{"formula": "GaTaC2", "sg": "R3m", "xc": "PBE", "lowest ω_opt(Γ) (< 0 if imaginary) [cm^-1]": 117.5}
{"formula": "CrTiWN3", "sg": "#156", "xc": "PET-OMat-S (machine-learned potential)", "lowest ω_opt(Γ) (< 0 if imaginary) [cm^-1]": 63.58}